Task: estimate the r2SCAN result for Hf<sub>2</sub>TiSnO<sub>8</sub> (P2, monoclinic).
Answer: density 7.76 g/cm^3, formation energy ΔE<sub>cp</sub> relative to the most competing phases 35 meV atom⁻¹ and cohesive energy (E<sub>coh</sub>) 6.78 eV per atom

Task: estimate the r2SCAN result for Rb<sub>2</sub>LiInF<sub>6</sub> (Fm-3m, cubic).
Answer: density 4.59 g/cm^3, formation energy ΔE<sub>cp</sub> relative to the most competing phases -24 meV atom⁻¹ and cohesive energy (E<sub>coh</sub>) 4.10 eV per atom

Q: What does r2SCAN give for Ba<sub>2</sub>SbBr (R-3m, rhombohedral)?
A: The density is 4.62 g/cm^3, the formation energy ΔE<sub>cp</sub> relative to the most competing phases is 6 meV atom⁻¹ and the cohesive energy (E<sub>coh</sub>) is 3.78 eV per atom.

Task: estimate the r2SCAN result for W<sub>2</sub>OsN (P-6m2, hexagonal).
Answer: density 18.91 g/cm^3, formation energy ΔE<sub>cp</sub> relative to the most competing phases -38 meV atom⁻¹, cohesive energy (E<sub>coh</sub>) 7.51 eV per atom and total DOS at the Fermi energy 0.34 per eV per atom